At the r²SCAN molecular dynamics level, one impact of a neutral 4 eV Xe atom on adsorbate-free Pt(111) (configuration of maximum force on the projectile, approach at 45° from perpendicular, extrapolated incoming path passing two first-layer Pt atoms at 1.53 and 1.54 Å, target temperature 0 K) (remark: one trajectory, not a mean) shows a force on the bombarding species of 6.0 eV/Å, a nearest-neighbour projectile–Pt separation d<sub>NN</sub> of 2.32 angstrom, a vertical distance of the projectile below the host's top atom (negative above it) of -2.07 angstrom and an instantaneous projectile kinetic energy of 2.12 eV.

At the r²SCAN molecular dynamics level, one impact of a neutral 25 eV Ar atom on adsorbate-free W(110) (incident along the normal, aimed at a point 0.1 Å from the middle of the widest gap between the top atoms, on a line that passes 1.57 Å from W at the top and 1.73 Å from W at the top, slab at 0 K, at the moment of the greatest force on the projectile) (remark: one trajectory, not a mean) shows a force on the bombarding species of 23.8 eV/Å, a nearest-neighbour projectile–W separation d<sub>NN</sub> of 1.81 angstrom, a vertical distance of the projectile below the host's top atom (negative above it) of -0.75 angstrom and an instantaneous projectile kinetic energy of 8.80 eV.

At the r²SCAN molecular dynamics level, one impact of a neutral 14 eV Ar atom on graphite (0001) (configuration of maximum force on the projectile, approach at 45° from perpendicular, extrapolated incoming path passing two first-layer C atoms at 1.90 and 1.47 Å, target temperature 0 K) (remark: one trajectory, not a mean) shows a force on the bombarding species of 12.2 eV/Å, a nearest-neighbour projectile–C separation d<sub>NN</sub> of 2.09 angstrom, a vertical distance of the projectile below the host's top atom (negative above it) of -1.63 angstrom and an instantaneous projectile kinetic energy of 6.79 eV.

According to r²SCAN molecular dynamics, one impact of a neutral 50 eV Ar atom on fluorinated monoclinic HfO2(-111), with 18.3 F per nm² (incident along the normal, on a line that passes 1.14 Å from F 1.0 Å above the top and 1.30 Å from Hf 0.5 Å below the top, slab at 0 K, at the moment of the greatest force on the projectile) (remark: one trajectory, not a mean) has a force on the bombarding species of 28.3 eV/Å, a nearest-neighbour projectile–Hf separation d<sub>NN</sub> of 1.83 angstrom, a vertical distance of the projectile below the host's top atom (negative above it) of -0.44 angstrom and an instantaneous projectile kinetic energy of 19.49 eV.

At the r²SCAN molecular dynamics level, one impact of a neutral 25 eV Ar atom on dimerized Si(100) (2×1) with a single Cl chemisorbed on every dimer atom (incident along the normal, on a line that passes 1.91 Å from Si 1.2 Å below the top and 0.14 Å from Si 2.5 Å below the top, slab at 0 K, at the moment of the greatest force on the projectile) (remark: one trajectory, not a mean) shows a force on the bombarding species of 26.2 eV/Å, a nearest-neighbour projectile–Si separation d<sub>NN</sub> of 1.61 angstrom and an instantaneous projectile kinetic energy of 5.46 eV.

According to r²SCAN molecular dynamics, one impact of a neutral 25 eV Ar atom on Mo(110), with half a layer of O in threefold hollows (2×1) (incident along the normal, aimed at a point 0.1 Å from the highest Mo atom, on a line that passes 1.77 Å from O 1.1 Å above the top and 1.78 Å from O 1.1 Å above the top, slab at 0 K, at the moment of the greatest force on the projectile) (remark: one trajectory, not a mean) has a force on the bombarding species of 56.6 eV/Å, a nearest-neighbour projectile–Mo separation d<sub>NN</sub> of 1.58 angstrom, a vertical distance of the projectile below the host's top atom (negative above it) of -1.47 angstrom and an instantaneous projectile kinetic energy of 2.65 eV.

According to r²SCAN molecular dynamics, one impact of a neutral 5 eV H atom on adsorbate-free Cu(111) (snapshot at peak force on a projectile launched straight down at a 0 K slab, toward a spot 0.1 Å from the highest Cu atom, on a line 0.10 Å from a top Cu and 1.36 Å from another Cu 2.1 Å below the top) (remark: one trajectory, not a mean; leaves out the loss to the electrons, which may be larger) has a force on the bombarding species of 40.6 eV/Å, a nearest-neighbour projectile–Cu separation d<sub>NN</sub> of 0.91 angstrom and a vertical distance of the projectile below the host's top atom (negative above it) of -0.90 angstrom.

According to r²SCAN molecular dynamics, one impact of a neutral 15 eV Ar atom on rearranged form of amorphous SiO2 with F (incident along the normal, aimed at a point 0.1 Å from the middle of the widest gap between the top atoms, on a line that passes 1.84 Å from F 0.5 Å below the top and 1.56 Å from O 1.2 Å below the top, slab at 0 K, at the moment of the greatest force on the projectile) (remark: one trajectory, not a mean; a learned potential made the glass) has a force on the bombarding species of 12.0 eV/Å, a nearest-neighbour projectile–O separation d<sub>NN</sub> of 1.92 angstrom and a vertical distance of the projectile below the host's top atom (negative above it) of 2.36 angstrom.

At the r²SCAN molecular dynamics level, one impact of a neutral 5 eV O atom on adsorbate-free Ru(0001) (snapshot at peak force on a projectile launched straight down at a 0 K slab, toward a spot 0.1 Å from the highest Ru atom, on a line 0.10 Å from a top Ru and 1.48 Å from another Ru 2.0 Å below the top) (remark: one trajectory, not a mean) shows a force on the bombarding species of 54.2 eV/Å, a nearest-neighbour projectile–Ru separation d<sub>NN</sub> of 1.29 angstrom and a vertical distance of the projectile below the host's top atom (negative above it) of -1.31 angstrom.

At the r²SCAN molecular dynamics level, one impact of a neutral 25 eV Ar atom on rearranged form of amorphous Si3N4 with NH2 and NH (incident along the normal, aimed at a point 0.1 Å from the middle of the widest gap between the top atoms, on a line that passes 1.87 Å from H 2.1 Å below the top and 0.54 Å from N 3.1 Å below the top, slab at 0 K, at the moment of the greatest force on the projectile) (remark: one trajectory, not a mean; a learned potential made the glass) shows a force on the bombarding species of 21.5 eV/Å, a nearest-neighbour projectile–N separation d<sub>NN</sub> of 1.72 angstrom and a vertical distance of the projectile below the host's top atom (negative above it) of 1.84 angstrom.

At the r²SCAN molecular dynamics level, one impact of a neutral 25 eV Ar atom on (100) face of Si<sub>0.5</sub>Ge<sub>0.5</sub> with a dimer reconstruction of 2×1 periodicity and one chemisorbed chlorine per dimer atom (incident along the normal, on a line that passes 0.53 Å from Cl 2.0 Å above the top and 1.22 Å from Ge at the top, slab at 0 K, at the moment of the greatest force on the projectile) (remark: one trajectory, not a mean) shows a force on the bombarding species of 33.5 eV/Å, a nearest-neighbour projectile–Cl separation d<sub>NN</sub> of 1.61 angstrom, a vertical distance of the projectile below the host's top atom (negative above it) of -3.23 angstrom and an instantaneous projectile kinetic energy of 6.99 eV.